First-principles data

Formula & Case & Functional & Remark & Binding energy to the surface (negative if bound) [eV] \\
\hline
Hf(MeCp)2Me(OMe) adsorbed on amorphous SiO2 with 2.1 OSiMe3 and 2.1 OH per nm² & molecular adsorption, coverage 0.69 nm⁻² & ωB97M-V//r²SCAN+rVV10 & not checked against measurements; one small patch, and a learned potential made the glass; the surface is metastable, as it has a lower form & -1.26 \\